Computed values

GW (G₀W₀@r2SCAN) gives ZnBa3P2O in P4/mmm, #123 (at 3 GPa) a theoretical energy gap of 1.18 eV.